Task: estimate the HSE06 on r²SCAN geometries result for an In atom (bonded to 4 O; to 5 O without the defect; 2.16 Å from the defect) at an O vacancy (charge 0; the missing O was bonded to 2 In and 2 Zn; nearest metals In at 1.7 Å, Zn at 2.1 Å, In at 2.2 Å, Zn at 2.6 Å and Ga at 3.2 Å) in amorphous In-Ga-Zn oxide (In:Ga:Zn = 3:1:1) (remark: such values missed their lab check, which had only other elements; a learned potential made the glass).
Answer: quadrupole coupling constant C_Q of ¹¹⁵In 336 MHz